DFT results

thermal ALD of Ru on Ru(0001) using Ru(dmbd)(CO)3 and CH3CH2OH, doses: 10 Pa for 2 s then 100 Pa for 10 s, with 5 s purges, dmbd: 2,3-dimethylbutadiene by a mean-field microkinetic model on RPBE//rev-vdW-DF2 (worse than guessing on published processes) (remark: this model missed its lab check; the model has no sink for the precursor's carbon, so any that stays limits growth; no growth of Ru, with solid C favoured; that may be false, as this functional puts deposition too far uphill) → net Ru atom uptake per ALD cycle at 100 °C 0.00 atoms/nm², net Ru atom uptake per ALD cycle at 200 °C 0.00 atoms/nm², net Ru atom uptake per ALD cycle at 300 °C 0.00 atoms/nm²